Calculated properties

AgBiBr4 (space group P2/c)
functional: r2SCAN+rVV10
mass density: 5.69 g cm⁻³
energy relative to competing phases: 13 meV atom⁻¹
cohesive energy (E_coh): 2.61 eV per atom

CaHfIr (space group P4/nmm)
functional: DFT-r2SCAN
mass density: 9.31 g cm⁻³
energy relative to competing phases: 27 meV atom⁻¹
cohesive energy (E_coh): 5.86 eV per atom
DOS at the Fermi level: 1.02 per eV per atom